DFT-r2SCAN predicts that VTeSe in P2/m (remark: doubtful: it includes the strain energy of another functional's geometry) has an energy of mixing from VTe2 and VSe2 in the P-3m1 structure of -0.539 meV/atom.